{"formula": "V3GaC2", "sg": "P63/mmc", "xc": "r²SCAN", "V 3d orbital occupancy per atom": 3.9, "band center ε_3d − EF of occupied V states [eV]": -3.14, "Ga 4s orbital occupancy per atom": 1.1, "band center ε_4s − EF of occupied Ga states [eV]": -6.75, "Ga 4p orbital occupancy per atom": 2.3, "band center ε_4p − EF of occupied Ga states [eV]": -3.67}